Calculated properties

[a mean-field microkinetic model on optB88-vdW//rev-vdW-DF2 (worse than guessing on published processes)] thermal ALD of Ru on Ru(10-11) from Ru(tmm)(CO)3, then N2H4, doses: 10 Pa for 2 s then 100 Pa for 10 s, with 5 s purges, tmm: trimethylenemethane (remark: this model missed its lab check; the model has no sink for the precursor's carbon, so any that stays limits growth; self-limited growth): net Ru growth per cycle (400 °C) = 3.1 atoms/nm²